Computed values

the gas-phase dissociative ionization e⁻ + InMe3(SMe2) → InMe3 + Me2S⁺ + 2 e⁻
functional: ωB97M-V//ωB97X-D3(BJ)
remark: not checked against measurements
minimum energy thermochemically required for the reaction at 0 K: 9.12 eV

reactant adduct in the vapor-phase ligand-exchange step IrF6 + BH3 → IrHF5 + BH2F, total spin 3/2
functional: ωB97X-D3(BJ)
B-F bond distance (bond that forms during the reaction): 1.41 angstrom
bond order (Mayer) of the B–F bond formed on going from reactants to products: 0.80

bare Cu(111), surface Cu atom (bonded to 9 Cu, and to C of the adsorbate; 0.1 Å above the adsorbate-free surface's top heavy atom; one of 3 alike) beside reacted ZnMe2 (split into CH3Zn (on Cu) and CH3 (on Cu)), coverage 1.14 per nm²
functional: r2SCAN+rVV10
remark: other products may be lower
shortest Cu–Cu bond length: 2.51 angstrom
d_max(Cu–Cu): 2.55 angstrom
copper–carbon bond distance to the adsorbate: 2.19 angstrom

reaction SbH2Br(g) + e⁻ → SbHBr⁺(g) + H⁻(g) + e⁻
functional: B2GP-PLYP-D3(BJ)//ωB97X-D3(BJ)
remark: not checked against measurements
minimum energy thermochemically required for the reaction at 0 K: 10.36 eV